Computed values

Cl-decorated •Ge≡Ge_3 center in the near-interface region of a GeO2/Ge(001) stack, 1.5 Å on the germanium side of interface no. 2 / HISS (remark: one site in one model; the site was built around H, so may be tight; a lower structure may be missing; not checked against measurements) / binding energy with respect to atomic Cl (positive = exothermic binding), q = 0 → 0: 2.69 eV / binding energy relative to an isolated Cl atom with the Fermi level at the Ge valence band maximum (positive = bound): 2.69 eV / E_bind (isolated Cl atom reference, E_F = E_V + E_g/2 of Ge, > 0 if bound): 2.50 eV / E_b vs. free Cl atom (E_F = E_C of Ge, positive if bound): 2.04 eV
•In≡P2O dangling bond with an added Cl, near the Al2O3/InP(001) interface with In termination, bottom cation-terminated (001) InP/Al2O3 interface #2, site 0.3 Å into InP / r²SCAN (remark: one site in one model; the defect moves or rebonds away from this site; the site was built around H, so may be tight; a lower structure may be missing; the passivant also bonds to other atoms; not checked against measurements) / energy gain upon attaching an isolated chlorine atom with the electron chemical potential at the VBM of InP: 2.63 eV / energy cost of removing the bound Cl as a free atom with E_F at mid-gap of InP: 3.13 eV / Cl binding energy E_b (free-atom reference, positive if bound, E_F at the InP CBM): 3.63 eV